Q: What does PET-OMat-S (machine-learned potential) give for TaSi3C4 (space group P3m1)?
A: The bulk modulus is 199 GPa.

Q: What does DFT (LDA) give for CdMnSe2 (space group Cm) (remark: doubtful)?
A: The hole mass (harmonic mean over directions) is 0.957 m_e.

Q: What does MACE-MPA-0 (machine-learned potential) give for AlSb (aluminum antimonide) (space group Pa-3)?
A: The Vickers hardness (empirical estimate) is 3.435 GPa, the longitudinal speed of sound in a polycrystal is 4.234 km/s, the transverse speed of sound in a polycrystal is 2.262 km/s and the elastic Debye temperature is 248.4 K.
Measurements on AlSb (F-43m) find a longitudinal speed of sound of 4.91 km/s, a transverse speed of sound of 2.84 km/s and a Debye temperature of 294 K. Measurements on AlSb (sphalerite, F-43m) find a microindentation hardness of 400 kgf/mm² (50 g load).

Task: estimate the HSEsol result for CdAlGaS4 (space group I-4) ((110) in-plane biaxial strain of -1%).
Answer: calculated smallest direct gap 3.450 eV

Task: estimate the DFT-PBEsol result for a freestanding sheet of Mo2S3Se (ε_biax = +0.5% in plane).
Answer: energy relative to the unstrained cell 0.602 meV/atom and mean in-plane stress, positive in tension 0.814 N/m

Q: What does SevenNet-l3i5 (machine-learned potential) give for IrCuCd4Al2 (space group R3m)?
A: The volume is 19.7 Å³/atom.

Task: estimate the GW (G0W0@PBE) result for HfZrO4 (HZO) (space group P-4m2) (uniaxially strained by -0.8% along [110]).
Answer: calculated smallest direct gap 5.971 eV

Q: What does PBE+U give for Ni2S3O9 (space group P63/m)?
A: The volume is 14.3 Å³/atom.